Calculated properties

Task: estimate the r²SCAN+rVV10 result for tetragonal Mn3GeTe4 [I-42m] (remark: not the ground state).
Answer: max. atomic spin moment ms 4.584 Bohr magnetons